{"compound": "anhydrous lithium hydroxide", "space_group": "P4/nmm", "method": "HSE06", "calculated band gap [eV]": 6.2}